formula & symmetry & case & method & remark & result \\
\hline
Co₂PBr (112̄0) & P6̄m2, no. 187 & slab thickness = 4.9 Å & PET-OMat-S (machine-learned potential) & - & surface energy 0.5 J/m² \\
BiGaO₃ & C2/m, no. 12 & - & GGA-PBEsol & doubtful: it includes the strain energy of another functional's geometry & formation energy -1.5 eV per atom \\
Ba2SrTi3O9 & P4mm & neutral O vacancy (site 6 of 6), 30-atom cell, from the pure elements & MACE-MPA-0 (machine-learned potential) & - & formation energy 4.8 eV \\
RuPtGeSi & P2₁, no. 4 & point defect v_Si⁰, simulation box of 32 atoms & GGA-PBE & - & calculated gap between filled and empty levels 0.000 eV \\